DFT results

1. the aqueous cleavage of the In-As bond of InCl2(H2O)-AsH2 (a cluster model of InAs) by acid hydrolysis with H3O⁺, 3 further explicit waters, etchant at 1 mol/L, hydrolysis: PBE0-D3(BJ)/SMD//B3LYP-D4 (remark: this method missed its lab check; includes the metal's uptake of water; the metal may hold too few waters) G(TS1) − G(separated reactants), 2 H transfers, 25 °C 64.8 kJ mol⁻¹
2. Si-Si bond oxidation in an aqueous medium with HO2⁻ as the oxidant (silicon represented by a SiH2(SiH3)-SiH3 cluster), multistep oxidation pathway, [etchant] = 1 M, without additional explicit water: r2SCAN-D4/SMD//B3LYP-D4 (remark: this method missed its lab check; no saddle was found, so a constrained structure stands in for it; with so few waters the separated reactants lie too high, so the etchant seems too reactive) ΔG of TS1 for Si-O bond formation at 25 °C with respect to the separate reactants 25.7 kJ mol⁻¹
3. the aqueous cleavage of the Si-Si bond of Si(SiH3)F2-SiH3 (a cluster model of silicon) by F⁻, 1 further explicit water, etchant at 1 mol/L, associative path: r2SCAN-D4/SMD//B3LYP-D4 (remark: this method missed its lab check; no saddle was found, so a constrained structure stands in for it; in ωB97M-V/SMD it lies below a neighboring minimum, so is no barrier from that side; with so few waters the separated reactants lie too high, so the etchant seems too reactive) ΔG of TS1 for Si-F bond formation at 25 °C with respect to the separate reactants 24.0 kJ mol⁻¹, G(TS2) − G(separated reactants) for the Si–Si bond-breaking step at 25 °C 2.8 kJ mol⁻¹
4. SiF3-SiF3/HF2⁻ etch reaction (silicon cluster model, Si-Si bond breaking, aqueous), extra explicit waters: 3, etchant: 1 M, mechanism: associative: LC-ωPBE-D3(BJ)/SMD//B3LYP-D4 (remark: this method missed its lab check; no saddle was found, so a constrained structure stands in for it) ΔG of TS1 for Si-F bond formation at 25 °C with respect to the separate reactants -9.2 kJ mol⁻¹